DFT results

monoclinic HfO2(001) sandwiched between Ti3AlC(001) electrodes, C atom (bonded to 1 Si at 1.99 Å and 5 Ti at 2.01 to 2.10 Å; bonded to the added Si; 2.0 Å into the electrode from the electrode's outer plane) at Si on Ti's site (in the electrode's outer plane) in a stack by PBEsol ΔSCF on r²SCAN geometries (remark: atoms' shifts narrowly missed their lab check; one small model of the interface; atoms move off their sites; the stack's own moments are left out) → C 1s BE (vs. E_F, calibrated to one measured line) 282.63 eV, ΔE_B(C 1s) relative to the electrode-interior average without the defect 0.28 eV, C 1s initial-state shift with respect to the average binding energy in the electrode interior of the defect-free stack 0.31 eV, screening contribution to the C 1s binding-energy shift, referenced to the average inside the electrode of the defect-free stack -0.03 eV
m-hafnium oxide, calcium at the hafnium position paired with carbon at the oxygen position (CaHf–CO), charge -1, spin 1/2, on the O site with 3 Hf at a mean 2.08 Å, about C1 symmetry, nucleus: C with 1 O at 1.47 Å and 2 Hf at 2.14 to 2.22 Å, part of the defect and with the most spin by r²SCAN on HSE06 geometries → atomic spin population (Voronoi partitioning) 0.712 electrons
Al7BN8 (Cm), strontium at the boron position (SrB), an ordered alloy by HSE06 (remark: a charge may not be stable; the host's gap may be too narrow; not checked against measurements) → (0/+1) defect level above the top of the valence band 0.59 eV, (0/+1) defect level below the bottom of the conduction band 4.45 eV, (-1/0) defect level above the top of the valence band 0.64 eV, (-1/0) defect level below the bottom of the conduction band 4.41 eV
reaction of SiCl(CH3)(OH)2 with H2O to form SiCl(OH)3 and CH4 in the gas phase by r²SCAN-D4//ωB97X-D3(BJ) → ΔH of reaction at 298 K -107.1 kJ/mol
amorphous HfO2 on single-layer WSe2, W atom (bonded to 5 Se at 2.47 to 2.52 Å; 2.9 Å from the defect's centre; 3.0 Å into the monolayer WSe2 from the other interface) at a Se vacancy with added 2 F (charge -1; spin moment 1 μB; 1.3 Å into the monolayer WSe2 from the interface) in a stack by PBEsol ΔSCF on HSE06+D3(BJ) geometries (remark: atoms' shifts narrowly missed their lab check; one small model of the interface; the mean of any spin-split line) → W 4f core-level shift (CLS) referenced to the same atom in the defect-free cell -0.45 eV
AlCl2(H2O)–NH2 + H2O (aqueous Al–N cleavage, AlN cluster model), 3 further explicit waters, in pure water, hydrolysis by ωB97M-V/SMD//B3LYP-D4 (remark: this method missed its lab check; the metal has fewer neighbors than in many solids, so may react far more easily than its film; the metal may hold too few waters; ωB97M-V's barriers on metals are below measured ones) → ΔG‡(25 °C, largest rise from reactants or any earlier minimum) 38.1 kJ/mol, per-bond log10 TST rate (rate in s⁻¹) in water alone at T = 25 °C 6.1
amorphous Ga-Zn oxide (Ga:Zn = 2:1), O atom (bonded to 2 Ga and 1 Zn; 3.19 Å from the defect) at an O vacancy (charge 0; the missing O was bonded to 2 Ga and 1 Zn; nearest metals Ga at 1.6 Å, Zn at 1.8 Å, Ga at 2.3 Å, Ga at 2.5 Å and Zn at 3.4 Å) by LAK on r²SCAN geometries (remark: such values missed their lab check; a learned potential made the glass) → oxygen-17 quadrupolar coupling C_Q 4.18 MHz
product complex of the gas-phase protolysis Ru(EtCp)(dmpd) + HI → Ru(dmpd)I + EtCpH, singlet; EtCpH: 1-ethylcyclopentadiene, dmpd: 2,4-dimethylpentadienyl by PBE0-D3(BJ)//ωB97X-D3(BJ) (remark: not checked against measurements) → ΔH(298 K) relative to separated reactants -27.2 kJ/mol